- Pb3NiP4(100) [I-42m], 5.9 Å thin film: r2SCAN meta-GGA E_vac − E_F 4.32 eV
- NiCoSi4 [P4/mmm], Fe-for-Co substitution, 1/4 substitution: DFT-LDA near-Fermi-level density of states (DOS, window half-width ≈ 0.4 eV) 0.233 states/eV per atom
- Al5P3As2 [I-4m2], neutral As vacancy, 50-atom cell: HSE06 hybrid DFT (remark: doubtful) calculated largest energy gap near the Fermi level 0.803 eV
- W3Ag [Cmmm], (010) surface, 4.4 Å film: DFT (PBEsol) E_vac − E_F 4.61 eV